Simulation summary

crystal; system; functional; lowest Wiberg bond order from Ti to Cl; highest Wiberg bond order from Ti to Cl; Wiberg bond order from Ti to water
[TiCl5(H2O)]⁻ dissolved in water; singlet state, octahedral geometry; ωB97M-V/SMD//B3LYP-D4 with no outer waters; 0.75; 0.97; 0.28